{"compound": "reaction Rh(Me-amd)(CO)2* + O* → Rh(Me-amd)(CO)* + CO2* on Rh(111)", "system": "Me-amd: N,N'-dimethylacetamidinate", "method": "harmonic transition-state theory on RPBE//rev-vdW-DF2", "remark": "a ligand is bound by another atom than usual; the saddle is only one stage's, and another may be higher; DFT didn't follow the whole path", "log10(kf/s⁻¹) at 200 °C, per site at unit coverages": -1.6, "log10(kf/s⁻¹) at 300 °C, per site at unit coverages": 1.1, "log10(kf/s⁻¹) at 400 °C, per site at unit coverages": 3.0}